When TiSi (Pnma) (stoichiometric composition) is calculated with RPBE + transition-state theory with r2SCAN vibrations (remark: the same calculation in r2SCAN missed its lab check on diffusion in compounds; leaves out a mechanism that could be faster; a lower path may exist), the Arrhenius activation energy at 300 °C of the net-transport (not tracer) diffusivity of Ti (along b) is 4.68 eV, the log10 of the net-transport (not tracer) diffusivity of Ti in cm²/s at 100 °C (along b) is -63.2, the log10 of the net-transport (not tracer) diffusivity of Ti in cm²/s at 300 °C (along b) is -41.1 and the log10 of the net-transport (not tracer) diffusivity of Ti in cm²/s at 400 °C (along b) is -35.0.